First-principles data

With TASK, we obtain for Lu2SnGeO7 (space group Imma, no. 74) an orientationally averaged effective hole mass (harmonic average) of 1.983 m₀.